Q: What does transition-state theory on optB88-vdW//r2SCAN+rVV10 give for the reaction Mo(C6H6)2 → Mo(C6H6)* + C6H6 on β-Si₃N₄(0001) surface with OH and NH densities of 6.0 and 6.0 nm⁻², respectively (cell footprint 1.50 nm², gas pressure set to 10 Pa) (remark: r2SCAN+rVV10 missed its lab check on sticking probabilities; a lower path may exist; a structure isn't fully relaxed; an upper limit; from a constrained structure, not a true saddle; the final products' energy is unknown; the product isn't quite the equation's; the slab has a lower form; with estimated vibrations)?
A: The log10 of the net rate per site in s⁻¹ at 150 °C, ignoring competing reactions is -24.5, the log10 of the net rate per site in s⁻¹ at 250 °C, ignoring competing reactions is -19.9, the log10 of the net rate per site in s⁻¹ at 350 °C, ignoring competing reactions is -16.7 and the log10 of the net rate per site in s⁻¹ at 450 °C, ignoring competing reactions is -14.4.

Task: estimate the transition-state theory on HSE06-D3(BJ)//r2SCAN+rVV10 result for the reaction Si2H6 → SiH3* + SiH3* on clean Si₀.₅Ge₀.₅(100)-p(2×2) with buckled dimers (cell footprint 1.22 nm², gas pressure set to 10 Pa) (remark: r2SCAN+rVV10 missed its lab check on sticking probabilities; a lower path may exist; one random arrangement of the alloy; with estimated vibrations).
Answer: log10 of the net rate per site in s⁻¹ at 150 °C, ignoring competing reactions -0.4, log10 of the net rate per site in s⁻¹ at 250 °C, ignoring competing reactions -0.4, log10 of the net rate per site in s⁻¹ at 350 °C, ignoring competing reactions -0.4 and log10 of the net rate per site in s⁻¹ at 450 °C, ignoring competing reactions -0.3

Task: estimate the transition-state theory on rev-vdW-DF2//r2SCAN+rVV10 result for the reaction Hf(NMe2)4 → C8H23HfN4* + H* (by C-H scission; Hf(NMe2)4 = tetrakis(dimethylamido)hafnium) at a full inhibitor layer of ethanethiol (bound by EtSH → C2H5S* + ½ H2; 6.1 per nm²) on bare W(110) (1.48 nm² cell, gas at 10 Pa) (remark: not checked against measurements; assumes that the H is carried off; other bonds change too; the inhibitors move aside, over an unknown barrier; with estimated vibrations).
Answer: log10 of the net rate per site in s⁻¹ at 150 °C, ignoring competing reactions -30.3, log10 of the net rate per site in s⁻¹ at 250 °C, ignoring competing reactions -25.8 and log10 of the net rate per site in s⁻¹ at 350 °C, ignoring competing reactions -22.7

Task: estimate the transition-state theory on optB88-vdW//r2SCAN+rVV10 result for the reaction Ru(tmm)(CO)3 → Ru(tmm)(CO)2* + CO* (Ru(tmm)(CO)3 = tricarbonyl(trimethylenemethane)ruthenium) at a full inhibitor layer of ethanethiol (bound by EtSH → C2H5S* + ½ H2; 5.0 per nm²), less one molecule per cell, on bare TiN(100) slab (cell footprint 1.78 nm², gas pressure set to 10 Pa) (remark: not checked against measurements; a higher saddle may lie on the way; from a constrained structure, not a true saddle; with estimated vibrations).
Answer: log10 of the net rate per site in s⁻¹ at 150 °C, ignoring competing reactions -16.1, log10 of the net rate per site in s⁻¹ at 250 °C, ignoring competing reactions -13.4 and log10 of the net rate per site in s⁻¹ at 350 °C, ignoring competing reactions -11.7

Task: estimate the transition-state theory on r2SCAN+rVV10 result for the reaction nPrCOOH → C4H7O2* + H* (by O-H scission; nPrCOOH = butanoic acid) on bare Cu(111) slab (cell footprint 0.88 nm², gas pressure set to 10 Pa) (remark: this method missed its lab check on sticking probabilities; assumes that the H is carried off).
Answer: log10 of the net rate per site in s⁻¹ at 150 °C, ignoring competing reactions 3.5, log10 of the net rate per site in s⁻¹ at 250 °C, ignoring competing reactions 2.9, log10 of the net rate per site in s⁻¹ at 350 °C, ignoring competing reactions 2.5 and log10 of the net rate per site in s⁻¹ at 450 °C, ignoring competing reactions 2.2

Task: estimate the transition-state theory on r2SCAN+rVV10 result for the reaction C4H11OSi* + H2O → SiMe3(OMe) + OH* at a full inhibitor layer of methoxytrimethylsilane (bound by SiMe3(OMe) → SiC4H11O* + ½ H2; 2.5 per nm²) on bare Ru(0001) (1.57 nm² cell, gas at 10 Pa) (remark: this method missed its lab check on layers' densities and losses; includes a rearrangement of the surface; some of the layer's molecules broke further as it was packed; the loss may only thin the layer).
Answer: log10 of the net rate per site in s⁻¹ at 150 °C, ignoring competing reactions -2.6, log10 of the net rate per site in s⁻¹ at 250 °C, ignoring competing reactions -1.7, log10 of the net rate per site in s⁻¹ at 350 °C, ignoring competing reactions -1.1 and log10 of the net rate per site in s⁻¹ at 450 °C, ignoring competing reactions -0.6

Q: What does transition-state theory on HSE06-D3(BJ)//r2SCAN+rVV10 give for the reaction O-[C3H9Si]* + Ru(dmpd)2 → O-Ru(dmpd)* + [C3H9Si]dmpd (Ru(dmpd)2 = bis(2,4-dimethylpentadienyl)ruthenium) at a full inhibitor layer of (dimethylamino)trimethylsilane (bound by SiMe3(NMe2) + H* → SiC3H9* + C2H7N; 2.8 per nm²), less one molecule per cell, on amorphous SiO₂ surface with an OH density of 4.1 nm⁻² (cell footprint 1.45 nm², gas pressure set to 10 Pa) (remark: not checked against measurements; from a constrained structure, not a true saddle; one patch of a glass that a learned potential made; the final products' energy is unknown; the slab has a lower form; with estimated vibrations)?
A: The log10 of the net rate per site in s⁻¹ at 150 °C, ignoring competing reactions is -28.0, the log10 of the net rate per site in s⁻¹ at 250 °C, ignoring competing reactions is -22.9 and the log10 of the net rate per site in s⁻¹ at 350 °C, ignoring competing reactions is -19.4.

Task: estimate the transition-state theory on rev-vdW-DF2//r2SCAN+rVV10 result for the reaction MoF6 → MoF4* + F* + F* on bare Mo(110) slab (cell footprint 1.12 nm², gas pressure set to 10 Pa) (remark: this method missed its lab check on sticking probabilities; an upper limit; no saddle was found).
Answer: log10 of the net rate per site in s⁻¹ at 150 °C, ignoring competing reactions 4.2, log10 of the net rate per site in s⁻¹ at 250 °C, ignoring competing reactions 4.2, log10 of the net rate per site in s⁻¹ at 350 °C, ignoring competing reactions 4.2 and log10 of the net rate per site in s⁻¹ at 450 °C, ignoring competing reactions 4.1

Task: estimate the transition-state theory on ωB97M-V//r2SCAN+rVV10 result for the reaction O-H* + Hf(NMe2)4 → O-Hf(NMe2)3* + HNMe2 (Hf(NMe2)4 = tetrakis(dimethylamido)hafnium) at a full inhibitor layer of butylphosphonic acid (bound by BuPO3H2 + OH* → PC4H10O3* + H2O; 4.5 per nm²), less one molecule per cell, on hydroxylated m-ZrO₂(1̄11) with 4.5 bridging OH/nm² (cell footprint 1.33 nm², gas pressure set to 10 Pa) (remark: not checked against measurements; a higher saddle may lie on the way; an unconfirmed saddle; the reference layer relaxed to a lower form; the separated products may be too high; with estimated vibrations).
Answer: log10 of the net rate per site in s⁻¹ at 150 °C, ignoring competing reactions -17.5, log10 of the net rate per site in s⁻¹ at 250 °C, ignoring competing reactions -15.7 and log10 of the net rate per site in s⁻¹ at 350 °C, ignoring competing reactions -14.5

Q: What does transition-state theory on optB88-vdW//r2SCAN+rVV10 give for the reaction [C5H9O2]* + Hf(NMe2)4 → NMe2* + [C5H9O2]Hf(NMe2)3* (Hf(NMe2)4 = tetrakis(dimethylamido)hafnium) at a full inhibitor layer of pivalic acid (bound by tBuCOOH + OH* → C5H9O2* + H2O; 3.3 per nm²) on amorphous HfO2 with 6.7 OH per nm² (1.19 nm² cell, gas at 10 Pa) (remark: not checked against measurements; a chelated product may be lower; a higher saddle may lie on the way; a product has no bond to the surface, and might desorb; an unconfirmed saddle; one patch of a glass that a learned potential made; the product can fall back, so it assumes a further step that takes 1 s; with estimated vibrations)?
A: The log10 of the net rate per site in s⁻¹ at 150 °C, ignoring competing reactions is -23.6, the log10 of the net rate per site in s⁻¹ at 250 °C, ignoring competing reactions is -23.0 and the log10 of the net rate per site in s⁻¹ at 350 °C, ignoring competing reactions is -22.6.

Task: estimate the transition-state theory on rev-vdW-DF2//r2SCAN+rVV10 result for the reaction Mo(MeCp)(CO)2(NO) → Mo(MeCp)(CO)(NO)* + CO (Mo(MeCp)(CO)2(NO) = dicarbonyl(methylcyclopentadienyl)(nitrosyl)molybdenum) at a full inhibitor layer of aniline (bound by aniline + OH* → C6H6N* + H2O; 4.5 per nm²), less one molecule per cell, on amorphous Al₂O₃ surface with an OH density of 7.2 nm⁻² (cell footprint 1.11 nm², gas pressure set to 10 Pa) (remark: not checked against measurements; a higher saddle may lie on the way; from a constrained structure, not a true saddle; one patch of a glass that a learned potential made; the constraint may raise the top; the slab has a lower form; the true top may be higher; with estimated vibrations).
Answer: log10 of the net rate per site in s⁻¹ at 150 °C, ignoring competing reactions -43.7, log10 of the net rate per site in s⁻¹ at 250 °C, ignoring competing reactions -35.9 and log10 of the net rate per site in s⁻¹ at 350 °C, ignoring competing reactions -30.5

Task: estimate the transition-state theory on rev-vdW-DF2//r2SCAN+rVV10 result for the reaction [C5H13O2Si]* + Ru(tmm)(CO)3 → [C5H13O2Si]Ru(tmm)(CO)2* + CO (Ru(tmm)(CO)3 = tricarbonyl(trimethylenemethane)ruthenium) at a full inhibitor layer of trimethoxy(propyl)silane (bound by Si(nPr)(OMe)3 + H* → SiC5H13O2* + CH4O; 2.0 per nm²), less one molecule per cell, on amorphous TiO₂ surface with an OH density of 4.1 nm⁻² (cell footprint 1.46 nm², gas pressure set to 10 Pa) (remark: not checked against measurements; one patch of a glass that a learned potential made; with estimated vibrations).
Answer: log10 of the net rate per site in s⁻¹ at 150 °C, ignoring competing reactions -18.3, log10 of the net rate per site in s⁻¹ at 250 °C, ignoring competing reactions -15.0 and log10 of the net rate per site in s⁻¹ at 350 °C, ignoring competing reactions -12.8

Task: estimate the transition-state theory on r2SCAN+rVV10 result for the reaction O-H* + MoO2Cl2 → O-MoOCl2(OH)* at a full inhibitor layer of aniline (bound by aniline + OH* → C6H6N* + H2O; 3.9 per nm²), less one molecule per cell, on amorphous Ta2O5 with 4.7 OH per nm² (1.27 nm² cell, gas at 10 Pa) (remark: not checked against measurements; an unconfirmed saddle; one patch of a glass that a learned potential made; the product can fall back, so it assumes a further step that takes 1 s; the slab has a lower form; with estimated vibrations).
Answer: log10 of the net rate per site in s⁻¹ at 250 °C, ignoring competing reactions -6.3, log10 of the net rate per site in s⁻¹ at 400 °C, ignoring competing reactions -8.0 and log10 of the net rate per site in s⁻¹ at 550 °C, ignoring competing reactions -9.1

Task: estimate the transition-state theory on optB88-vdW//r2SCAN+rVV10 result for the reaction Hf(NMe2)4 → C8H23HfN4* + H* (by C-H scission; Hf(NMe2)4 = tetrakis(dimethylamido)hafnium) at a full inhibitor layer of acetic acid (bound by AcOH → C2H3O2* + ½ H2; 6.8 per nm²) on bare Co(0001) slab (cell footprint 1.47 nm², gas pressure set to 10 Pa) (remark: not checked against measurements; a product has no bond to the surface, and might desorb; assumes that the H is carried off; the inhibitors move aside, over an unknown barrier; with estimated vibrations).
Answer: log10 of the net rate per site in s⁻¹ at 150 °C, ignoring competing reactions -19.0, log10 of the net rate per site in s⁻¹ at 250 °C, ignoring competing reactions -16.4 and log10 of the net rate per site in s⁻¹ at 350 °C, ignoring competing reactions -14.6